Computed values

Formula	Space group	Case	measured	Functional	Remark	Result
ordered K0.5Na0.5PbBr3	No. 146	-	-	HSE06+BSE	-	refractive index at 589 nm including excitonic effects 2.463
Ga4V2Zn	No. 139	on the lattice of MgV2Ga4	-	r2SCAN+rVV10	-	electronic density of states near the Fermi level (within about 0.2 eV) 0.413 states/eV per atom
BaO	No. 194	started as wurtzite	-	BLYP	-	relative energy (rocksalt phase = 0) 13.85 meV/atom
ordered SnS0.25Se0.25Te0.5	No. 166	-	-	PET-MAD-S 1.6 (machine-learned potential)	-	incompressibility 44 GPa
ordered Sc0.5Al0.5N	No. 12	-	-	GGA-PBEsol	-	incompressibility 184 GPa
ordered Mg0.5Zn0.5Se0.5S0.5	No. 1	on the lattice of MgCdSeS	-	HSE06	-	computed direct band gap 2.384 eV
ZrTi2CdIn2	I4/mmm	-	-	GGA-PBEsol	-	computed band gap Eg 0.00 eV
ordered RbCuSe0.5Te0.5	No. 187	-	-	WC	-	average volume per atom 28.0 Å³/atom
Ir2O8TiV	No. 71	-	-	SCAN	-	computed band gap Eg 0.00 eV
SSeSi	No. 46	+2% biaxial strain in the (010) plane	-	PET-OMAD-S+D3(BJ) (machine-learned potential)	doubtful: it relaxed to a cell whose proportions differ from the given one's by over 8%; without LO-TO splitting	highest Γ-point phonon frequency 564 1/cm
ordered LiSe0.75S0.25	No. 156	-	-	MS2	-	ΔEf -0.98 eV atom⁻¹
Ag2Ga2GeO6	No. 12	at 9 GPa	-	r²SCAN	-	lowest zone-center optical phonon frequency (negative if imaginary) 41.58 1/cm
bct Si	I4/mmm	at 2 GPa	Si (Fd-3m) at ambient pressure: smallest direct gap 3.4 eV (298 K, at Γ)	r2SCAN0	-	computed direct band gap 1.691 eV
ordered Hf0.75Zr0.25GeSb	No. 107	at 2 GPa	-	r²SCAN	without LO-TO splitting	highest Γ-point phonon frequency 224 1/cm
YTi2InC	P4/mmm	-	-	GGA-PBEsol	-	average volume per atom 17.4 Å³/atom
NRuZr	No. 129	-	-	HSE06	-	computed band gap Eg 0.00 eV
Cu4TiS4	I-42m	-	-	BLYP	-	average volume per atom 18.9 Å³/atom
AlCsH6LiRb	No. 156	-	-	PET-OMat-S (machine-learned potential)	-	ΔEf -0.30 eV atom⁻¹
pyrite-type Se2Zn	-	-	-	r²SCAN	-	average volume per atom 20.9 Å³/atom
AuCoP2Sr2	No. 187	-	-	WC	doubtful	total magnetic moment per atom 0.19 μB/atom
ordered SiTe1.5S0.5	No. 8	-	-	LDA	-	maximum phonon frequency at Γ (simulation cell) 515.8 1/cm
Cu3IrMg2	No. 166	-	-	r²SCAN	-	ΔEf -0.21 eV atom⁻¹
BaSi	No. 63	-	-	HSE06	-	computed band gap Eg 0.00 eV
Si2Ta	No. 70	+2.25% shear strain between [100] and [001]	unstrained Si2Ta (P6222): band gap 0 eV (a metal, no gap)	GGA-PBEsol	-	computed band gap Eg 0.00 eV
InMg2Y3	No. 123	on the lattice of Y3Ag2In	-	optB88-vdW	-	electronic density of states near the Fermi level (within about 0.2 eV) 1.036 states/eV per atom
L21 AlNbRu2	-	+1.5% uniaxial strain along [111], other dimensions held	-	GGA-PBEsol	-	electronic density of states near the Fermi level (within about 0.2 eV) 0.077 states/eV per atom; elastic strain energy 3.916 meV/atom; σ (uniaxial, tension positive) 5.764 GPa
CsRbS2	Imm2	-	-	r²SCAN	doubtful	directionally averaged hole effective mass (harmonic mean) 2.607 m0
HgMg2S6Zn3	No. 156	-	-	r²SCAN	-	effective mass of electrons 0.23 m0
Ba3InO	No. 221	+2% biaxial strain in the (001) plane	-	SevenNet-l3i5 (machine-learned potential)	-	average volume per atom 35.2 Å³/atom
Mg5S2Te4Zn	No. 156	-1.2% biaxial strain in the (0001) plane	-	r²SCAN	-	computed direct band gap 2.179 eV
AgBaSb	No. 109	-	-	TPSSh	-	computed band gap Eg 0.55 eV
Br6Li2RbSb	No. 148	-0.8% biaxial strain in the (0001) plane	-	LDA	-	average volume per atom 31.0 Å³/atom